Calculated properties

r2SCAN run on Ru in P6_3/mmc, hexagonal, ordered Se-for-Ru substitution (1 per 16 Ru sites), neutral Ru15Se cell of symmetry Pm, in tension along [0001], other stresses relaxed (remark: run without spin, though a magnetic state lies lower at the highest stress; the cell distorts with no load, and only one orientation of that was followed) finished: transverse strain (perpendicular to the load and to [2-1-10], at 1% tensile strain) = -0.3 %, transverse strain (perpendicular to the load and to [2-1-10], at 2.5% tensile strain) = -0.6 %, transverse strain (perpendicular to the load and to [2-1-10], at 5% tensile strain) = -1.0 %, transverse strain (perpendicular to the load and to [2-1-10], at 7.5% tensile strain) = -1.4 %, transverse strain (perpendicular to the load and to [2-1-10], at 8.8% tensile strain) = -1.6 %, transverse strain (perpendicular to the load and to [2-1-10], at 10% tensile strain) = -1.8 %